Computed values

Within HSE06, Mg2Cu2BiSb (space group P-4m2, No. 115) is found to have a volume of 20.8 A^3/atom.
Ca2Ni3CuSnSi (space group P3m1, No. 156) was studied in PBEsol, where its lowest optical phonon frequency at Γ (imaginary shown as negative) equals 51.62 1/cm.
LiTlTe2 (space group I-42d, No. 122) was studied in AM05, where its calculated minimum direct band gap equals 0.812 eV.
Fe (space group Fm-3m) was studied in r²SCAN (remark: doubtful), where its max. atomic spin moment ms equals 2.939 μ_B. In experiments on Fe (γ (fcc)), the ordered moment is 0.7 μB (for Fe, precipitates in fcc copper, 1.5-4.6 K, neutron diffraction).
Within r²SCAN, a two-dimensional structure of SnCdSe2 is found to have a calculated minimum direct band gap of 0.818 eV.
Within r²SCAN, MnPtTe (space group R3m) (-0.5% uniaxial strain along [1-100]) is found to have a total magnetic moment per atom of 0.00 μ_B/atom.
Pb3ZrHf2O9 (space group Cm, No. 8) (on the lattice of Pb3ZrTi2O9) was studied in LAK, where its mh* (harmonic average over directions) equals 0.560 m_0.
TaW3Co8 (space group P-4m2, No. 115) was studied in PBEsol, where its total magnetic moment per atom equals 0.12 μ_B/atom.
Sc5AgS8 (space group F-43m) (-1% biaxial strain in the (111) plane) was studied in SCAN+rVV10, where its calculated E_gap equals 1.69 eV.
C6H8N10O10 (space group P-1, No. 2) was studied in HISS, where its calculated E_gap equals 3.93 eV.
Within MACE-MPA-0 (machine-learned potential), B13P2 (space group R-3m, No. 166) is found to have a volume of 8.9 A^3/atom.
wurtzite InN (space group P63mc) was studied in r²SCAN, where its relative energy vs. the R3m polymorph equals -7.92 meV per atom.